Calculated properties

Within r2SCAN, CrPd2Rh (P4/mmm) (on the lattice of CrNi2Rh) is found to have an average DOS within approximately ±0.2 eV of the Fermi level of 1.084 states/eV per atom, an average Fermi velocity of 3.552 10⁵ m/s, a spin polarisation in the vicinity of the Fermi level of 36.08 % and a max. atomic spin moment ms of 2.657 μB.

MnNi5Al4 (No. 123) was studied in mBEEF, where its average DOS within approximately ±0.2 eV of the Fermi level equals 0.437 states/eV per atom, its spin polarisation in the vicinity of the Fermi level equals -15.37 % and its max. atomic spin moment ms equals 3.799 μB.

Within HSE06, Sb (P63/mmc) (remark: doubtful: it relaxed to a cell whose proportions differ from the given one's by over 8%) is found to have an average DOS within approximately ±0.2 eV of the Fermi level of 0.532 states/eV per atom and an average Fermi velocity of 14.60 10⁵ m/s.

Within LDA, Ti2SiN (No. 166) (on the lattice of Ti2GeN) is found to have an average DOS within approximately ±0.2 eV of the Fermi level of 0.726 states/eV per atom and an average Fermi velocity of 3.776 10⁵ m/s.

Within PBEsol, Y3Ru2Sn (No. 123) is found to have an average DOS within approximately ±0.2 eV of the Fermi level of 0.445 states/eV per atom, a Voigt–Reuss–Hill shear modulus of 35.96 GPa, a Young's modulus E in the Hill approximation of 96.05 GPa, an elastic modulus C11 of 167.3 GPa, an elastic modulus C12 of 64.36 GPa and an elastic modulus C13 of 81.36 GPa.

Within MS0, CdCu4O5 (No. 139) is found to have an average DOS within approximately ±0.2 eV of the Fermi level of 0.580 states/eV per atom.

MoCoGe (P63mc) (at 6 GPa) was studied in PBEsol, where its average DOS within approximately ±0.2 eV of the Fermi level equals 0.961 states/eV per atom and its enthalpy with the Pnma phase taken as zero equals 82.57 meV/atom.

Within r2SCAN, TiRuNi3Al3 (No. 38) is found to have an average DOS within approximately ±0.2 eV of the Fermi level of 0.600 states/eV per atom.

Within rVV10, Ni3Fe (I4/mmm) is found to have an average DOS within approximately ±0.2 eV of the Fermi level of 0.999 states/eV per atom, an average Fermi velocity of 2.365 10⁵ m/s, a spin polarisation in the vicinity of the Fermi level of -66.31 % and a max. atomic spin moment ms of 2.711 μB. Measurements on Ni3Fe (Cu3Au type, Pm-3m) find an ordered moment of 2.99 μB (for Fe, ordered state).

Nb6GaSn (Pm-3) (on the lattice of Nb6GaGe) was studied in LDA, where its average DOS within approximately ±0.2 eV of the Fermi level equals 1.441 states/eV per atom.

Within LDA (VWN), Mg2HfAl (P4/mmm) is found to have an average DOS within approximately ±0.2 eV of the Fermi level of 0.439 states/eV per atom and an average Fermi velocity of 5.264 10⁵ m/s.

Within PBEsol, InBP2 (No. 156) (-0.75% biaxial strain in the (0001) plane) is found to have an average DOS within approximately ±0.2 eV of the Fermi level of 0.182 states/eV per atom, a strain energy of 1.199 meV/atom and a mean in-plane stress σ∥ (positive = tensile) of -1.260 GPa.

Within LDA, FeCo2Ga (No. 225) is found to have an average DOS within approximately ±0.2 eV of the Fermi level of 0.363 states/eV per atom, an average Fermi velocity of 4.967 10⁵ m/s, a spin polarisation in the vicinity of the Fermi level of 26.44 % and a max. atomic spin moment ms of 2.652 μB.

D022 NbAl3 (I4/mmm) (+0.75% shear strain between [100] and [001]) was studied in WC, where its average DOS within approximately ±0.2 eV of the Fermi level equals 0.164 states/eV per atom and its average Fermi velocity equals 2.897 10⁵ m/s.

delafossite PtCoO2 (+3% uniaxial strain along [0001]) was studied in PBEsol, where its average DOS within approximately ±0.2 eV of the Fermi level equals 0.298 states/eV per atom, its average Fermi velocity equals 4.463 10⁵ m/s, its strain energy equals 14.89 meV/atom and its uniaxial stress (+ tensile, − compressive) equals 15.43 GPa.

Within optB88-vdW, InGaSSe2 (No. 156) is found to have an average DOS within approximately ±0.2 eV of the Fermi level of 0.188 states/eV per atom.